crystal	space group	case	functional	specific surface energy [J/m²]
Al5Rh4Ru (110) surface	No. 123	4.2 Å thick	PBEsol	2.4